1. La21Fe8C12Sb7 (space group Fm-3m): r2SCAN meta-GGA electrons per atom (filled shells, C 2p) 3.2, band centre from the Fermi level (filled shells, C 2p) -3.03 eV, electrons per atom (filled shells, Sb 5s) 1.5, band centre from the Fermi level (filled shells, Sb 5s) -9.05 eV, electrons per atom (filled shells, Sb 5p) 3.7, band centre from the Fermi level (filled shells, Sb 5p) -2.30 eV
2. Al9MgNi (space group P63/mmc, #194): r2SCAN meta-GGA electrons per atom (filled shells, Ni 3d) 8.9, band centre from the Fermi level (filled shells, Ni 3d) -3.01 eV, electrons per atom (filled shells, Al 3p) 2.2, band centre from the Fermi level (filled shells, Al 3p) -3.94 eV
3. CoGe3La (space group Cmmm, #65): r2SCAN meta-GGA electrons per atom (filled shells, Ge 4s) 1.4, band centre from the Fermi level (filled shells, Ge 4s) -8.60 eV, electrons per atom (filled shells, Ge 4p) 2.7, band centre from the Fermi level (filled shells, Ge 4p) -3.11 eV
4. K3Np2Te6Y (space group C2/m, #12): r2SCAN+rVV10 electrons per atom (filled shells, Te 5s) 1.7, band centre from the valence band top (filled shells, Te 5s) -10.50 eV, electrons per atom (filled shells, Te 5p) 4.8, band centre from the valence band top (filled shells, Te 5p) -2.10 eV
5. As3Cr4 (space group Cm, #8): r2SCAN meta-GGA electrons per atom (filled shells, Cr 3d) 5.0, band centre from the Fermi level (filled shells, Cr 3d) -2.40 eV, electrons per atom (filled shells, As 4s) 1.6, band centre from the Fermi level (filled shells, As 4s) -11.72 eV, electrons per atom (filled shells, As 4p) 3.9, band centre from the Fermi level (filled shells, As 4p) -3.80 eV
6. GaMg4Pd5 (space group P4/mmm, #123): r2SCAN meta-GGA electrons per atom (filled shells, Pd 4d) 9.6, band centre from the Fermi level (filled shells, Pd 4d) -3.39 eV, electrons per atom (filled shells, Ga 4s) 1.1, band centre from the Fermi level (filled shells, Ga 4s) -7.50 eV, electrons per atom (filled shells, Ga 4p) 2.3, band centre from the Fermi level (filled shells, Ga 4p) -3.99 eV
7. Bi4GeSe7 (space group P-3m1, #164): r2SCAN+rVV10 electrons per atom (filled shells, Bi 6s) 2.0, band centre from the valence band top (filled shells, Bi 6s) -10.53 eV, electrons per atom (filled shells, Bi 6p) 2.4, electrons per atom (filled shells, Ge 4s) 1.9, band centre from the valence band top (filled shells, Ge 4s) -6.77 eV, electrons per atom (filled shells, Ge 4p) 1.9
8. C10H3Cl6NO (space group P21, #4): r2SCAN+rVV10 electrons per atom (filled shells, C 2p) 2.5, band centre from the valence band top (filled shells, C 2p) -5.66 eV, electrons per atom (filled shells, H 1s) 0.6, band centre from the valence band top (filled shells, H 1s) -7.19 eV, electrons per atom (filled shells, O 2p) 4.6, band centre from the valence band top (filled shells, O 2p) -5.78 eV